formula	space group	system	method	HSE06-BTE average phonon linewidth normalized by frequency at room temperature with mass substitution on one element [%]	proportion of lattice thermal conductivity due to interband phonon tunnelling at room temperature (Boltzmann transport, HSE06, modified mass for one element) [%]	HSE06-BTE ratio of four-phonon to total scattering for heat-conducting modes at room temperature, with the mass of one atomic species altered [%]	median mean free path for heat conduction at room temperature from the phonon Boltzmann equation with HSE06 and a modified mass for one element [nm]
KGdCuO3	C2/m, No. 12	temperature: 300, mass of: K, mass: 133.0	Boltzmann equation in the hybrid HSE06, with K's mass set to 133	2.35	7.02	9.1	27.2